Simulation summary

According to scalar-relativistic PBE0, an isolated system of one neutral iridium atom and one neutral platinum atom (lowest electronic state found, relative to the separated-atom limit) (remark: not checked against measurements) has an energy relative to the separated atoms at R = 0.45 Å of 7862.7 eV, an energy relative to the separated atoms at R = 0.5 Å of 5475.2 eV, an energy relative to the separated atoms at R = 0.6 Å of 2801.9 eV, an energy relative to the separated atoms at R = 0.7 Å of 1548.2 eV, an energy relative to the separated atoms at R = 0.8 Å of 890.6 eV and an energy relative to the separated atoms at R = 0.9 Å of 526.0 eV. At the scalar-relativistic LDA level, an isolated system of one neutral phosphorus atom and one neutral zinc atom (lowest electronic state found, relative to the separated-atom limit) (remark: not checked against measurements) shows an energy relative to the separated atoms at R = 1.1 Å of 39.53 eV, an energy relative to the separated atoms at R = 1.2 Å of 25.57 eV, an energy relative to the separated atoms at R = 1.3 Å of 16.32 eV, an energy relative to the separated atoms at R = 1.4 Å of 10.08 eV, an energy relative to the separated atoms at R = 1.5 Å of 5.894 eV and an energy relative to the separated atoms at R = 1.6 Å of 3.128 eV. According to scalar-relativistic CCSD(T), an isolated system of one neutral nitrogen atom and one neutral tin atom (lowest electronic state found, relative to the separated-atom limit) (remark: not checked against measurements) has an energy relative to the separated atoms at R = 1.6 Å of -0.880 eV. According to scalar-relativistic MP2, an isolated system of one neutral fluorine atom and one neutral sodium atom (lowest electronic state found, relative to the separated-atom limit) (remark: not checked against measurements) has an energy relative to the separated atoms at R = 0.4 Å of 504.9 eV, an energy relative to the separated atoms at R = 0.45 Å of 360.0 eV, an energy relative to the separated atoms at R = 0.5 Å of 261.5 eV, an energy relative to the separated atoms at R = 0.6 Å of 146.0 eV, an energy relative to the separated atoms at R = 0.7 Å of 88.49 eV and an energy relative to the separated atoms at R = 0.8 Å of 58.63 eV. According to scalar-relativistic Hartree-Fock, an isolated system of one neutral argon atom and one neutral germanium atom (lowest electronic state found, relative to the separated-atom limit) (remark: not checked against measurements) has an energy relative to the separated atoms at R = 0.2 Å of 10743.4 eV, an energy relative to the separated atoms at R = 0.25 Å of 6591.9 eV, an energy relative to the separated atoms at R = 0.3 Å of 4257.6 eV, an energy relative to the separated atoms at R = 0.35 Å of 2897.3 eV, an energy relative to the separated atoms at R = 0.4 Å of 2067.3 eV and an energy relative to the separated atoms at R = 0.45 Å of 1527.1 eV. At the scalar-relativistic MP2 level, an isolated system of one neutral potassium atom and one neutral calcium atom (lowest electronic state found, relative to the separated-atom limit) (remark: not checked against measurements) shows an energy relative to the separated atoms at R = 0.2 Å of 7443.4 eV, an energy relative to the separated atoms at R = 0.25 Å of 4805.0 eV, an energy relative to the separated atoms at R = 0.3 Å of 3193.2 eV, an energy relative to the separated atoms at R = 0.35 Å of 2189.4 eV, an energy relative to the separated atoms at R = 0.4 Å of 1560.1 eV and an energy relative to the separated atoms at R = 0.45 Å of 1147.7 eV. At the scalar-relativistic r²SCAN level, an isolated system of one neutral helium atom and one neutral hafnium atom (lowest electronic state found, relative to the separated-atom limit) (remark: not checked against measurements; lacks spin-orbit coupling, which matters here) shows an energy relative to the separated atoms at R = 1.2 Å of 9.054 eV, an energy relative to the separated atoms at R = 1.3 Å of 5.813 eV, an energy relative to the separated atoms at R = 1.4 Å of 3.737 eV, an energy relative to the separated atoms at R = 1.5 Å of 2.427 eV, an energy relative to the separated atoms at R = 1.6 Å of 1.612 eV and an energy relative to the separated atoms at R = 1.8 Å of 0.802 eV. According to scalar-relativistic PBE0, an isolated system of one neutral vanadium atom and one neutral antimony atom (lowest electronic state found, relative to the separated-atom limit) (remark: not checked against measurements) has an energy relative to the separated atoms at R = 2 Å of 0.474 eV, an energy relative to the separated atoms at R = 2.2 Å of -1.255 eV and an energy relative to the separated atoms at R = 2.4 Å of -1.852 eV. At the scalar-relativistic MP2 level, an isolated system of one neutral rhodium atom and one neutral xenon atom (lowest electronic state found, relative to the separated-atom limit) (remark: not checked against measurements) shows an energy relative to the separated atoms at R = 2.4 Å of -0.754 eV and an energy relative to the separated atoms at R = 2.6 Å of -0.759 eV. According to scalar-relativistic Hartree-Fock, an isolated system of one neutral rhodium atom and one neutral barium atom (lowest electronic state found, relative to the separated-atom limit) (remark: not checked against measurements) has an energy relative to the separated atoms at R = 0.35 Å of 9208.0 eV, an energy relative to the separated atoms at R = 0.4 Å of 6388.4 eV, an energy relative to the separated atoms at R = 0.45 Å of 4622.4 eV, an energy relative to the separated atoms at R = 0.5 Å of 3426.7 eV, an energy relative to the separated atoms at R = 0.6 Å of 1937.6 eV and an energy relative to the separated atoms at R = 0.7 Å of 1124.9 eV. At the scalar-relativistic r²SCAN level, an isolated system of one neutral technetium atom and one neutral cesium atom (lowest electronic state found, relative to the separated-atom limit) (remark: not checked against measurements; r2SCAN's free Tc atom has a configuration that isn't the lowest in CCSD(T)) shows an energy relative to the separated atoms at R = 1.8 Å of 8.594 eV, an energy relative to the separated atoms at R = 2 Å of 3.034 eV, an energy relative to the separated atoms at R = 2.2 Å of 1.056 eV, an energy relative to the separated atoms at R = 2.4 Å of -0.002 eV and an energy relative to the separated atoms at R = 2.6 Å of -0.312 eV. According to scalar-relativistic Hartree-Fock, an isolated system of one neutral boron atom and one neutral rubidium atom (lowest electronic state found, relative to the separated-atom limit) (remark: not checked against measurements) has an energy relative to the separated atoms at R = 0.125 Å of 8780.1 eV, an energy relative to the separated atoms at R = 0.15 Å of 6336.6 eV, an energy relative to the separated atoms at R = 0.2 Å of 3653.8 eV, an energy relative to the separated atoms at R = 0.25 Å of 2350.1 eV, an energy relative to the separated atoms at R = 0.3 Å of 1624.9 eV and an energy relative to the separated atoms at R = 0.35 Å of 1144.1 eV. At the scalar-relativistic LDA level, an isolated system of one neutral phosphorus atom and one neutral chlorine atom (lowest electronic state found, relative to the separated-atom limit) (remark: not checked against measurements) shows an energy relative to the separated atoms at R = 0.45 Å of 864.3 eV, an energy relative to the separated atoms at R = 0.5 Å of 640.1 eV, an energy relative to the separated atoms at R = 0.6 Å of 376.4 eV, an energy relative to the separated atoms at R = 0.7 Å of 239.0 eV, an energy relative to the separated atoms at R = 0.8 Å of 160.5 eV and an energy relative to the separated atoms at R = 0.9 Å of 108.0 eV. According to scalar-relativistic ωB97M-V, an isolated pair of neutral Y and Os atoms (lowest electronic state found, relative to the separate atoms) (remark: not checked against measurements) has an energy relative to the separated atoms at R = 0.8 Å of 617.8 eV, an energy relative to the separated atoms at R = 0.9 Å of 371.4 eV and an energy relative to the separated atoms at R = 1 Å of 224.4 eV. According to scalar-relativistic ωB97M-V, an isolated system of one neutral neon atom and one neutral rhenium atom (lowest electronic state found, relative to the separated-atom limit) (remark: not checked against measurements; lacks spin-orbit coupling, which matters here) has an energy relative to the separated atoms at R = 0.9 Å of 125.1 eV, an energy relative to the separated atoms at R = 1 Å of 80.55 eV, an energy relative to the separated atoms at R = 1.1 Å of 52.47 eV, an energy relative to the separated atoms at R = 1.2 Å of 34.55 eV, an energy relative to the separated atoms at R = 1.3 Å of 22.50 eV and an energy relative to the separated atoms at R = 1.4 Å of 14.85 eV. At the scalar-relativistic Hartree-Fock level, an isolated system of one neutral rubidium atom and one neutral cadmium atom (lowest electronic state found, relative to the separated-atom limit) (remark: not checked against measurements) shows an energy relative to the separated atoms at R = 0.7 Å of 900.2 eV, an energy relative to the separated atoms at R = 0.8 Å of 551.4 eV, an energy relative to the separated atoms at R = 0.9 Å of 338.2 eV, an energy relative to the separated atoms at R = 1 Å of 213.1 eV, an energy relative to the separated atoms at R = 1.1 Å of 139.0 eV and an energy relative to the separated atoms at R = 1.2 Å of 93.50 eV. At the scalar-relativistic LDA level, an isolated system of one neutral arsenic atom and one neutral platinum atom (lowest electronic state found, relative to the separated-atom limit) (remark: not checked against measurements) shows an energy relative to the separated atoms at R = 0.8 Å of 527.1 eV, an energy relative to the separated atoms at R = 0.9 Å of 322.9 eV and an energy relative to the separated atoms at R = 1 Å of 200.0 eV. According to scalar-relativistic Hartree-Fock, an isolated system of one neutral carbon atom and one neutral strontium atom (lowest electronic state found, relative to the separated-atom limit) (remark: not checked against measurements) has an energy relative to the separated atoms at R = 0.4 Å of 958.9 eV, an energy relative to the separated atoms at R = 0.45 Å of 696.5 eV, an energy relative to the separated atoms at R = 0.5 Å of 519.0 eV, an energy relative to the separated atoms at R = 0.6 Å of 306.7 eV, an energy relative to the separated atoms at R = 0.7 Å of 189.4 eV and an energy relative to the separated atoms at R = 0.8 Å of 117.1 eV. At the scalar-relativistic ωB97M-V level, an isolated system of one neutral beryllium atom and one neutral tungsten atom (lowest electronic state found, relative to the separated-atom limit) (remark: not checked against measurements) shows an energy relative to the separated atoms at R = 0.15 Å of 8737.7 eV, an energy relative to the separated atoms at R = 0.2 Å of 4815.1 eV, an energy relative to the separated atoms at R = 0.25 Å of 2922.4 eV, an energy relative to the separated atoms at R = 0.3 Å of 1907.1 eV, an energy relative to the separated atoms at R = 0.35 Å of 1300.2 eV and an energy relative to the separated atoms at R = 0.4 Å of 909.4 eV. At the scalar-relativistic ωB97M-V level, an isolated system of one neutral lithium atom and one neutral carbon atom (lowest electronic state found, relative to the separated-atom limit) (remark: not checked against measurements) shows an energy relative to the separated atoms at R = 1.2 Å of 2.464 eV, an energy relative to the separated atoms at R = 1.3 Å of 0.484 eV, an energy relative to the separated atoms at R = 1.4 Å of -0.841 eV and an energy relative to the separated atoms at R = 1.5 Å of -1.698 eV. According to scalar-relativistic LDA, an isolated system of one neutral beryllium atom and one neutral yttrium atom (lowest electronic state found, relative to the separated-atom limit) (remark: not checked against measurements) has an energy relative to the separated atoms at R = 1.4 Å of 6.903 eV, an energy relative to the separated atoms at R = 1.5 Å of 4.807 eV, an energy relative to the separated atoms at R = 1.6 Å of 3.348 eV, an energy relative to the separated atoms at R = 1.8 Å of 1.416 eV, an energy relative to the separated atoms at R = 2 Å of 0.008 eV and an energy relative to the separated atoms at R = 2.2 Å of -0.722 eV. At the scalar-relativistic Hartree-Fock level, an isolated system of one neutral beryllium atom and one neutral strontium atom (lowest electronic state found, relative to the separated-atom limit) (remark: not checked against measurements) shows an energy relative to the separated atoms at R = 0.8 Å of 97.72 eV, an energy relative to the separated atoms at R = 0.9 Å of 66.14 eV, an energy relative to the separated atoms at R = 1 Å of 44.95 eV, an energy relative to the separated atoms at R = 1.1 Å of 30.81 eV, an energy relative to the separated atoms at R = 1.2 Å of 21.48 eV and an energy relative to the separated atoms at R = 1.3 Å of 15.32 eV. According to scalar-relativistic ωB97M-V, an isolated system of one neutral gallium atom and one neutral platinum atom (lowest electronic state found, relative to the separated-atom limit) (remark: not checked against measurements; lacks spin-orbit coupling, which matters here) has an energy relative to the separated atoms at R = 1 Å of 185.5 eV, an energy relative to the separated atoms at R = 1.1 Å of 116.9 eV, an energy relative to the separated atoms at R = 1.2 Å of 72.62 eV, an energy relative to the separated atoms at R = 1.3 Å of 44.52 eV, an energy relative to the separated atoms at R = 1.4 Å of 26.57 eV and an energy relative to the separated atoms at R = 1.5 Å of 15.08 eV. According to scalar-relativistic r²SCAN, an isolated system of one neutral iridium atom and one neutral lead atom (lowest electronic state found, relative to the separated-atom limit) (remark: not checked against measurements; lacks spin-orbit coupling, which matters here) has an energy relative to the separated atoms at R = 1.2 Å of 154.9 eV, an energy relative to the separated atoms at R = 1.3 Å of 100.3 eV, an energy relative to the separated atoms at R = 1.4 Å of 64.71 eV, an energy relative to the separated atoms at R = 1.5 Å of 40.70 eV, an energy relative to the separated atoms at R = 1.6 Å of 24.98 eV and an energy relative to the separated atoms at R = 1.8 Å of 8.060 eV.